DFT results

* NiAg2O2 (#166): mBEEF (remark: doubtful) spin polarisation near the Fermi level 81.87 %
* Al7Cu4Co3 (#123): r2SCAN bulk modulus 154 GPa
* PtMg2SrSi (#107): HSE06 calculated band gap 0.0 eV
* ZrS2I2, two-dimensional crystal: HISS ionization energy 7.1 eV
* Zr4Co (Ibam): PET-OMat-S (machine-learned potential) lowest optical phonon at the zone centre (negative if imaginary) 34.93 cm⁻¹
* ZrPd2P2 (P-3m1): r2SCAN lattice constant a 3.902 Å, lattice constant c 6.276 Å
* Zn4Hg2S3Se3 (#1), neutral Hg-site vacancy (next to 4 S), pure-element reservoirs, 24-atom supercell: PBEsol defect formation energy 2.5 eV
* Au4Ti (#12): r2SCAN+rVV10 density of states within about 0.4 eV of the Fermi level 0.666 states/eV per atom